Computed values

rhombohedral MgO2Zn (R3m, rhombohedral) by PET-MAD-S 1.6 (machine-learned potential) => volume 11.8 Å³ per atom
triclinic Br6GaRb (P1, triclinic) by GGA-PBEsol => bulk modulus 5 GPa
BaAg2SiSe4 (I-42m), +1% biaxial strain in the (001) plane by HSE => volume 26.7 Å³ per atom
trigonal barium aluminum silicate (BaAl2Si2O8) (P-3, trigonal) by r²SCAN => calculated smallest direct gap 5.728 eV
HfTi2Au (P4/mmm) by HISS => calculated band gap 0.00 eV
tetragonal InPd7 (I4/mmm, tetragonal), uniaxial strain ε = +1% along [100] by r²SCAN (remark: without LO-TO splitting) => top optical phonon 208 cm⁻¹
trigonal Cd3HgSe3Te (P3m1, trigonal) by HSE => calculated band gap 0.49 eV
monoclinic AuCuZn4 (C2/m, monoclinic) by PET-OMat-S (machine-learned potential) => lowest optical phonon at the zone centre (negative if imaginary) 57.37 cm⁻¹
tetragonal CdHg4La (P4/mmm, tetragonal), lattice parameters set to Mg4LaCd values by r²SCAN => mean distance to the nearest neighbour 3.149 Å, mean distance from the Hg site to its 13 nearest neighbours 3.325 Å
orthorhombic AlGaS2 (Pnma, orthorhombic) by r²SCAN => volume 21.7 Å³ per atom
Ru2PtPd (P4/mmm), on the lattice of Fe2PtPd by r²SCAN+rVV10 => density of states within about 0.2 eV of the Fermi level 1.312 states/eV per atom, mean Fermi velocity 4.235 10⁵ m/s
cubic BaGa4O8Sr (F-43m, cubic) by HISS => calculated band gap 4.11 eV
monoclinic Ga3P4Sr2Tl (Cm, monoclinic) by GGA-PBEsol (remark: doubtful: it relaxed to a cell whose proportions differ from the given one's by over 8%) => volume 23.1 Å³ per atom
orthorhombic BrClLuO2Sc (Pmm2, orthorhombic) by DD-RSH-CAM => calculated band gap 6.95 eV
rhombohedral BeCd4S2Te3 (R3m, rhombohedral) by EV93 => hole mass (harmonic mean over directions) 0.346 m_e
CdHfF6 (Fm-3m), on the lattice of ZnHfF6 by HSE06+BSE => binding energy of the lowest direct exciton 2.500 eV, energy of the lowest bright exciton 7.299 eV, refractive index at 589 nm with excitons 1.516
SrCa2Mg6Sb6 (P-31m) by r²SCAN => volume 29.2 Å³ per atom
cubic AsBaK (F-43m, cubic) by PBEsol on HSE06 bands + spin-orbit coupling => electron mobility at 300 K (mean over directions) 162.4 cm²/(V s)
BeInAlTeSe3 (P1), at 3 GPa by GGA-PBEsol => volume 23.7 Å³ per atom
D022 NbPd3 (I4/mmm, tetragonal), sheared by +5.4% between the [110] and [001] axes by optB86b-vdW => density of states within about 0.2 eV of the Fermi level 0.483 states/eV per atom, mean Fermi velocity 4.489 10⁵ m/s, energy relative to the unstrained cell 16.15 meV/atom, shear stress 6.297 GPa
trigonal AuIn2Pd (P-3m1, trigonal), (0001)-plane biaxial strain: +3%, cell clamped out of plane by PET-OMat-S (machine-learned potential) => energy relative to the unstrained cell 15.74 meV/atom, mean in-plane stress, positive in tension 3.561 GPa
trigonal HMgPRa (P3m1, trigonal), biaxial ε∥ = +1%, (0001) plane by HSEsol (remark: without LO-TO splitting) => top optical phonon 979 cm⁻¹
tetragonal AlHfInTa (P4mm, tetragonal) by HSEsol => lowest optical phonon at the zone centre (negative if imaginary) 91.35 cm⁻¹
Hf2RhGa (P4/mmm) by GGA-PBEsol => elastic constant C44 43.59 GPa
tetragonal lithium scandium oxide (LiScO2) (I4_1/amd, tetragonal) by PET-OMat-S (machine-learned potential) => volume 10.4 Å³ per atom
SrHfV2O8 (C2/m), +1.5% uniaxial strain along [001] by r²SCAN0 => calculated band gap 5.63 eV
triclinic LaO6RuSr2 (P-1, triclinic) by HSE (remark: not the ground state; without LO-TO splitting) => top optical phonon 749 cm⁻¹
tetragonal Al5In2Sb7 (I-4m2, tetragonal) by HSE => calculated band gap 1.56 eV
L10 manganese aluminum, uniaxial strain ε = +1% along [100] by LDA => density of states within about 0.2 eV of the Fermi level 0.671 states/eV per atom, mean Fermi velocity 3.962 10⁵ m/s, spin polarisation near the Fermi level -41.07 %, largest spin moment on one atom 1.941 μB, energy relative to the unstrained cell 1.111 meV/atom, uniaxial stress, positive in tension 1.251 GPa [measured: unstrained MnAl (τ, P4/mmm): ordered moment 1.94 μB (for Mn)]
In2GaSbAs2 (Imm2) by r²SCAN => volume 28.5 Å³ per atom
tetragonal CaIrSn (P4/nmm, tetragonal) by MACE-MPA-0 (machine-learned potential) => shear modulus (Hill average) 25.09 GPa, Young's modulus (Hill average) 64.41 GPa, elastic constant C11 93.29 GPa, elastic constant C12 20.81 GPa, elastic constant C13 35.28 GPa, elastic constant C33 77.22 GPa
tetragonal Cu4RuTi3 (P4/mmm, tetragonal) by r²SCAN => energy of formation -0.29 eV per atom